DFT results

Q: What does DD-PBE0 on HSE06 geometries give for Si<sub>Hf</sub>–Si<sub>Hf</sub> in ferroelectric orthorhombic hafnia (charge +1, spin 1/2, about C1 symmetry, nucleus: Hf with 7 O at 2.03 to 2.29 Å, 3.71 Å from the atom with the most spin) (remark: a lower, rearranged state exists; the electron may be partly the host's own; the isotropic part lacks core polarization)?
A: The isotropic ¹⁷⁷Hf hyperfine coupling a is -4.29 MHz and the axial ¹⁷⁷Hf hyperfine coupling b (A∥ = a + 2b) is -0.11 MHz.